LDA predicts that a (10$\bar{1}$0)-oriented slab of GaAl$_{5}$N$_{6}$ (about 9 Å thick ({11-20} on the underlying hexagonal axes)) has a computed electronic band gap of 2.81 eV.
PBEsol predicts that FeB-type titanium monosilicide (Pnma, orthorhombic) has a density of states within about 0.4 eV of the Fermi energy of 0.422 states/eV per atom.
r2SCAN gives the (110) face of Heusler TiFe$_{2}$Sn (10.5 Å film) (remark: doubtful) a work function φ of 4.39 eV.
LDA predicts that YSiGeTaO$_{8}$ (I$\bar{4}$, tetragonal) has an enthalpy of mixing ΔH$_{mix}$ from the I$\bar{4}$ end members YGe$_{2}$TaO$_{8}$ and YSi$_{2}$TaO$_{8}$ of -0.858 meV/atom.